DFT results

| Crystal | Case | Functional | Remark | Base-10 logarithm of the equilibrium fractional coverage of the intact adsorbate at 250 °C, without reactions |
|---|---|---|---|---|
| W(110) (clean surface) | isopropoxodimethylaluminium adsorbed on a full inhibitor layer of bis(dimethylamino)dimethylsilane (bound by SiMe2(NMe2)2 → SiC4H12N* + C2H6N*; 1.3 per nm²), less one molecule per cell,, 10 Pa gas pressure, 1.48 nm² cell | transition-state theory on optB88-vdW//r²SCAN+rVV10 | not checked against measurements; with estimated vibrations | 0.0 |
| β-Si<sub>3</sub>N<sub>4</sub>(0001) with surface group densities of 6.0 nm⁻² (OH) and 6.0 nm⁻² (NH) | (1,3-cyclohexadiene)(p-cymene)ruthenium adsorbed, 10 Pa gas pressure, 1.50 nm² cell | transition-state theory on r²SCAN+rVV10 | not checked against measurements; the slab has a lower form | -7.2 |
| methylated amorphous SiO2 (a model of SiOCH), with 2.8 Si-CH3 and 1.4 OH per nm² | (diethylamino)trimethylsilane adsorbed, 1.45 nm² cell, gas at 10 Pa | transition-state theory on r²SCAN+rVV10 | not checked against measurements; one patch of a glass that a learned potential made; the slab may have a lower form | -7.0 |
| Ru(0001) (clean surface) | bis(cyclopentadienyl)ruthenium adsorbed on a full inhibitor layer of aniline (bound by aniline → C6H6N* + ½ H2; 1.9 per nm²), less one molecule per cell,, 10 Pa gas pressure, 1.57 nm² cell | transition-state theory on rev-vdW-DF2//r²SCAN+rVV10 | not checked against measurements; with estimated vibrations | 0.0 |
| Cu(111) (clean surface) | bis(ethylcyclopentadienyl)ruthenium adsorbed on a full inhibitor layer of butanethiol (bound by BuSH → C4H9S* + ½ H2; 6.1 per nm²), 10 Pa gas pressure, 1.48 nm² cell | transition-state theory on rev-vdW-DF2//r²SCAN+rVV10 | not checked against measurements; with estimated vibrations | -11.1 |
| OH-terminated amorphous HfO<sub>2</sub> (6.7 OH nm⁻²) | bis(cyclopentadienyl)dimethylhafnium adsorbed, 10 Pa gas pressure, 1.19 nm² cell | transition-state theory on HSE06-D3(BJ)//r²SCAN+rVV10 | not checked against measurements; one patch of a glass that a learned potential made | -0.4 |